Computed values

Crystal & Symmetry & Case & Theory & E_strain [meV/atom] & Direction-averaged in-plane stress σ_ip (positive for tension) [GPa] \\
\hline
tetragonal ordered ZnSn0.5Si0.5N2 & I-4 & +2% biaxial strain in the (001) plane & DFT (LDA) & 6.426 & 4.411 \\
monoclinic aluminum phosphate & P2_1 & +2.4% biaxial strain in the (001) plane & SOGGA & 0.673 & 0.537 \\